According to r2SCAN, Cu6InSn [P4/mmm, no. 123] (m/n superlattice, m = 1, n = 1) has a mass per unit volume of 9.182 g/cc, a mean nearest-neighbour distance of 2.683 Å, a cell parameter a of 3.860 Å, a lattice parameter c of 7.463 Å, a mean Sn–neighbor distance (12 nearest neighbors) of 2.697 Å and a mean In–neighbor distance (12 nearest neighbors) of 2.701 Å.